DFT results

| crystal | space group | case | functional | remark | formation energy [eV/atom] | lab value |
|---|---|---|---|---|---|---|
| MoCo2Si3 | Pmc21, orthorhombic | - | DFT-PBE | - | -0.4 | - |
| NiCoRu2 | Pmmm, orthorhombic | - | DFT-PBEsol | doubtful: it includes the strain energy of another functional's geometry | 0.2 | - |
| ordered Si0.5Ge0.5 | R-3m, rhombohedral | - | SevenNet-0 (machine-learned potential) | - | 0.0 | - |
| VW2Ti2N5 | I4mm, tetragonal | - | LAK | doubtful: it includes the strain energy of another functional's geometry | -0.8 | - |
| SnGe2S3 | I4/mmm, tetragonal | - | DFT-PBE | - | -0.2 | - |
| HfTiSi2 | Cmmm | - | DFT-PBEsol | - | -0.6 | - |
| ZnMg5Te6 | P31m, trigonal | - | DFT-PBEsol | - | -0.7 | - |
| alpha-tin monoxide | - | started as P4/nmm | rev-vdW-DF2 | - | -1.5 | formation enthalpy -286 kJ/mol (tetragonal) |
| PtCo2VSi2 | P21/m, monoclinic | - | DFT-PBEsol | - | -0.6 | - |
| InAl2BN4 | Cm | - | optB88-vdW | doubtful: it includes the strain energy of another functional's geometry | -0.6 | - |
| zinc oxide | P42/mmc, tetragonal | - | DFT-PBE | - | -1.1 | ZnO (wurtzite, P63mc): formation enthalpy -350 kJ/mol (300 K) |
| SnGe2SiO8 | C2 | - | DFT-PBE | - | -1.7 | - |
| ordered Hg0.25Cd0.75S0.5Se0.5 | Pmm2, orthorhombic | - | DFT (LDA) | doubtful: it includes the strain energy of another functional's geometry | -0.5 | - |
| MoTaS2Se2 | P3m1, trigonal | - | PBE+D3(BJ) | - | -0.9 | - |
| LiKSO | P3m1, trigonal | - | LAK | - | -1.2 | - |
| Sb2AlAs3 | P3m1, trigonal | - | DFT-PBEsol | - | 0.1 | - |
| ordered Rb0.5Li0.5Ta0.5Nb0.5O3 | R3m, rhombohedral | - | DFT-PBEsol | - | -2.6 | - |
| Ta2S5 | Pmm2 | - | RPBE | doubtful: it includes the strain energy of another functional's geometry | -0.5 | - |
| MoW2VS8 | P3m1, trigonal | - | DFT (LDA) | doubtful: it includes the strain energy of another functional's geometry | -1.0 | - |
| ordered In0.125Ga0.875Se0.875S0.125 | P3m1, trigonal | - | r²SCAN+D3(BJ) | - | -0.7 | - |
| PbHfCs4Cl12 | R-3m, rhombohedral | - | DFT-PBE | doubtful: it includes the strain energy of another functional's geometry | -1.7 | - |
| ordered SrTi0.5Hf0.5O3 | P4/mmm, tetragonal | - | DFT-PBEsol | - | -3.3 | - |
| K2NiF4-type Ca2GeO4 | I4/mmm | - | DFT-PBEsol | - | -2.6 | - |
| FePt2Co | P4/mmm | - | DFT-PBEsol | - | -0.2 | - |